We ran r2SCAN+rVV10 on PbLi2I4 (space group I4/mmm) and found that its calculated direct gap Eg^dir is 2.05 eV.

We ran HSE06 on CrLaSe3 (space group Pnma) and found that its calculated direct gap Eg^dir is 0.60 eV.

When BeCO3 (space group C2221) is calculated with r²SCAN, the calculated direct gap Eg^dir is 6.02 eV.

We ran r²SCAN on Sr2LiNaF6 (space group Fm-3m) and found that its calculated direct gap Eg^dir is 7.69 eV.

We ran r²SCAN on RhFeCa3O6 (space group R-3c) and found that its calculated direct gap Eg^dir is 1.32 eV.

When BiLiO2 (space group P-42m) is calculated with r²SCAN, the calculated direct gap Eg^dir is 1.63 eV.

When TaYBr8 (space group I-4) is calculated with r2SCAN+rVV10, the calculated direct gap Eg^dir is 1.35 eV.

We ran r2SCAN+rVV10 on LuLaSe3 (space group Pnma) (non-spin-polarized) and found that its calculated direct gap Eg^dir is 2.17 eV.

When Bi2LiKTe4 (space group R-3m) is calculated with HSE06, the calculated direct gap Eg^dir is 1.71 eV, the volumetric mass density is 6.12 g/cc and the energy relative to competing phases is 14 meV per atom.

When Cs2Ti(TeO3)3 (space group P63/m) is calculated with r2SCANh, the calculated direct gap Eg^dir is 3.89 eV, the calculated electronic band gap Eg with SOC included is 3.78 eV, the volumetric mass density is 4.50 g/cc and the energy relative to competing phases is 32 meV per atom.

We ran r²SCAN on WSrRa2O6 (space group I4/m) and found that its calculated direct gap Eg^dir is 3.32 eV.

We ran HSE06 on CdTl3SbO5 (space group P1) and found that its calculated direct gap Eg^dir is 2.40 eV.

We ran HSE06 on PbSn2F6 (space group P-1) and found that its calculated direct gap Eg^dir is 4.38 eV.

We ran HSE06 on BaXe5F22As2 (space group Fmmm) and found that its calculated direct gap Eg^dir is 5.11 eV, its calculated electronic band gap Eg with SOC included is 4.79 eV, its volumetric mass density is 3.82 g/cc and its energy relative to competing phases is -25 meV per atom.

We ran HSE06 on CdNaAs (space group Pnma) and found that its calculated direct gap Eg^dir is 0.23 eV.

When MoSeCl3 (space group C2/c) is calculated with PBE, the calculated direct gap Eg^dir is 1.08 eV.

When SnThLa2Se3 (space group Cc) is calculated with r2SCAN+rVV10, the calculated direct gap Eg^dir is 0.41 eV.

When Sr2ScNbO6 (space group P21/c) is calculated with r²SCAN, the calculated direct gap Eg^dir is 3.56 eV.

When Ni5SbO8 (space group Immm) is calculated with r2SCAN+U, the calculated direct gap Eg^dir is 0.91 eV.

When CuNi2H4P2O10 (space group P21/c) is calculated with HSE06, the calculated direct gap Eg^dir is 4.06 eV.

We ran HSE06 on PbFeO(BO3) (space group Pnma) and found that its calculated direct gap Eg^dir is 3.58 eV and its volumetric mass density is 5.97 g/cc.

When cubic SnCsBr3 (space group Pm-3m) is calculated with HSE06, the calculated direct gap Eg^dir is 0.68 eV.

We ran HSEsol on NaGaS2 (space group I-42d) and found that its calculated direct gap Eg^dir is 3.78 eV, its volumetric mass density is 2.91 g/cc and its energy relative to competing phases is -48 meV per atom.

When LaSrRbI6 (space group P312) is calculated with HSE06, the calculated direct gap Eg^dir is 4.53 eV.

When In2HgTe2 (space group C2/m) is calculated with r2SCAN+rVV10, the calculated direct gap Eg^dir is 0.86 eV.

We ran HSE06 on Cd2BiI7 (space group P-1) and found that its calculated direct gap Eg^dir is 3.08 eV.

We ran r2SCAN+rVV10 on RbK3Br4 (space group Pm-3m) and found that its calculated direct gap Eg^dir is 4.96 eV.

We ran r²SCAN on Mn2OCl2 (space group Fdd2) and found that its calculated direct gap Eg^dir is 2.29 eV.

We ran r²SCAN on rhombohedral KIO3 and found that its calculated direct gap Eg^dir is 2.93 eV. Measurements on KIO3 (P1) find an optical gap of 4.02 eV (single crystal, 298 K, optical absorption edge).

When Fe17Ca6O32 (space group Cm) is calculated with r2SCAN+U, the calculated direct gap Eg^dir is 0.27 eV.

We ran HSEsol on BaPb2F6 (space group I4/mmm) and found that its calculated direct gap Eg^dir is 5.95 eV, its calculated electronic band gap Eg with SOC included is 4.97 eV, its volumetric mass density is 6.97 g/cc and its energy relative to competing phases is 5 meV per atom.

We ran r2SCAN+rVV10 on Ga2Ca5As6 (space group Pbam) and found that its calculated direct gap Eg^dir is 0.37 eV.